DFT results

| formula | system | method | remark | EFS^seg, bulk NiSi interstitial site to TaN fracture surface (negative if bound) [eV] |
|---|---|---|---|---|
| interstitial N at the coincidence interface of Pnma NiSi(010) with Ta-terminated WC-type TaN(0001) | one solute atom per 1.42 nm², matched at 5:19 surface cells, rotated by 7.4°, TaN strained by 3.5% and -3% | DFT-r2SCAN | not checked against measurements; an idealized interface, with no sites tried inside the TaN; the host has moments that may be an artifact; the conductor would break within itself first | -4.70 |